Computed values

PET-OMat-S (machine-learned potential) predicts that MgNi (space group No. 123) (remark: without LO-TO splitting) has a highest phonon wavenumber at q = 0 (without LO–TO splitting) of 279 1/cm.

r²SCAN gives PbSi3Ge4 (space group No. 160) (remark: without LO-TO splitting) a highest phonon wavenumber at q = 0 (without LO–TO splitting) of 393 1/cm.